## tetragonal HfCs2Br5I (space group I4mm), +2% biaxial strain in the (110) plane
DFT-HSE06 results
calculated band gap E_g: 3.87 eV

## trigonal TaV3S2Se4Te2 (space group P3m1)
rev-vdW-DF2 results
calculated band gap E_g: 0.00 eV

## hexagonal SnCuLa3Se7 (space group P6_3)
PBEsol0 results
calculated band gap E_g: 2.92 eV

## triclinic C14H10N4 (space group P-1)
r²SCAN+D4 results
calculated band gap E_g: 2.45 eV